low-density non-crystalline InGaZnO$_4$ (mass density 4.75 g/cm³), O atom (bonded to 2 In and 2 Zn; 3.46 Å from the defect) at interstitial H (charge +1; as a hydroxyl; nearest metals Zn at 2.4 Å, Ga at 2.5 Å, Ga at 2.6 Å, In at 2.8 Å and In at 3.0 Å)
functional: r²SCAN
remark: such values missed their lab check; a learned potential made the glass; includes a lasting rearrangement of the glass
quadrupole coupling C_Q of ¹⁷O: 2.18 MHz
field-gradient asymmetry η: 0.73